Computed values

- orthorhombic CTe2 in Pbcn: SCAN+rVV10 energy relative to the Pa-3 structure 1.00 meV/atom
- monoclinic CoNa2O4Sc in P2/m: optB88-vdW (remark: doubtful: it includes the strain energy of another functional's geometry) formation energy -2.44 eV per atom
- rhombohedral CaInSSe in R3m: BEEF-vdW formation energy -1.19 eV per atom
- tetragonal AuGaTe2 in I-42d: HSE (remark: doubtful: the gap is so narrow that the bands may be inverted) electron effective mass 0.03 electron masses
- trigonal Cd2MgSSe2 in P3m1: PET-OMat-S (machine-learned potential) shear modulus (Hill average) 32.51 GPa, Young's modulus (Hill average) 83.31 GPa, elastic constant C11 108.5 GPa, elastic constant C12 41.69 GPa, elastic constant C13 40.86 GPa, elastic constant C33 107.1 GPa
- orthorhombic In2Os in Fddd: r²SCAN bulk modulus 148 GPa
- ScNbO4 in Cmmm, +1.6% uniaxial strain along [100]: GGA-PBEsol volume 11.9 Å³ per atom
- orthorhombic Be2Hg3Se4Te in Imm2: PET-OMAD-S (machine-learned potential) shear modulus (Hill average) 21.17 GPa, Young's modulus (Hill average) 55.65 GPa, Poisson's ratio (Hill average) 0.314, longitudinal speed of sound in a polycrystal 3.260 km/s, transverse speed of sound in a polycrystal 1.696 km/s, elastic Debye temperature 195.9 K